DFT results

amorphous InGaZnO4 of low density (5.24 g/cm³), O atom (neighbours Ga at 1.87 Å (which has 3 O), In at 2.12 Å (4 O), In at 2.16 Å (4 O); 1.98 Å from the defect) at an O vacancy (charge +1; the missing O was bonded to 1 In, 1 Ga and 1 Zn; nearest metals Ga at 1.5 Å, Zn at 2.0 Å, In at 2.4 Å, Zn at 3.0 Å and In at 3.6 Å) by r2SCAN meta-GGA (remark: a learned potential made the glass; this form is never the stable one in HSE06) → net s spin on the atom (in its PAW sphere) 0.006 electrons, net p spin on the atom (in its PAW sphere) 0.060 electrons
amorphous SiO2 with a surface OH concentration of 4.1 × 10¹⁴ cm⁻², etch step (*O)3SiF + CF2(g) → (*O)2SiF-CF2-*O (CF2 inserting into the Si-O back bond), at a site with one Si that starts bonded to F at 1.56, O at 1.61, O at 1.62 and O at 1.63 Å, whose 1.61 Å bond breaks, 1.45 nm² cell by HSE06-D3(BJ)//r²SCAN+rVV10 (remark: not checked against measurements; one patch of a glass that a learned potential made; one site of one small amorphous model; the surface is metastable, as it has a lower form) → adsorption energy before reaction (negative if bound) -0.37 eV, reaction energy (from the separated reactants to the product) -0.69 eV, reaction energy (from the separated reactants to the product, at the best site found) -1.84 eV